Calculated properties

Heusler SnMnNi2 [Fm-3m, cubic], (111)-oriented surface, outermost layer Mn, subsurface Ni
functional: r2SCAN
work function: 3.67 eV

Zr6ON2 [Pnnm, orthorhombic], (001)-oriented surface, outermost layer Zr2N, subsurface Zr2N
functional: r2SCAN
work function: 3.10 eV